Calculated properties

Task: estimate the r²SCAN result for Pr10Si6O20CN6 (P1, triclinic) (remark: 4f levels left out).
Answer: computed band gap 3.98 eV

Task: estimate the r²SCAN result for Fe4Ba4O11 (Cmmm, orthorhombic).
Answer: computed band gap 1.03 eV

Task: estimate the HSE result for AlOBr (Pmmn).
Answer: computed band gap 5.42 eV

Q: What does PBE+U give for CaZnMn2O4 (Cmmm)?
A: The computed band gap is 1.88 eV.

Q: What does HSE give for Cs2H17 (P3, trigonal)?
A: The computed band gap is 3.66 eV.

Q: What does r²SCAN give for LaC8 (Fddd)?
A: The computed band gap is 0.00 eV.

Q: What does r²SCAN give for TaV3B8 (P6/mmm)?
A: The computed band gap is 0.00 eV.

Q: What does r2SCAN+rVV10 give for Cs2AuInBr6 (I4/mmm)?
A: The computed band gap is 0.74 eV.